Calculated properties

Task: estimate the result of a mean-field microkinetic model on r2SCAN+rVV10//rev-vdW-DF2 (worse than guessing on published processes) for thermal atomic layer deposition of Rh on the (100) face of rhodium from (η5-cyclopentadienyl)bis(η2-ethene)rhodium and then HCOOH (doses: 10 Pa for 2 s then 100 Pa for 10 s, with 5 s purges) (remark: this model missed its lab check; the precursor already loosens a ligand as it lands; the model has no sink for the precursor's carbon, so any that stays limits growth; no growth of Rh, with solid C favoured; that may be false, as this functional puts deposition too far uphill).
Answer: net Rh growth per cycle (100 °C) 0.0071 atoms/nm², net Rh growth per cycle (200 °C) 0.00 atoms/nm² and net Rh growth per cycle (300 °C) 0.013 atoms/nm²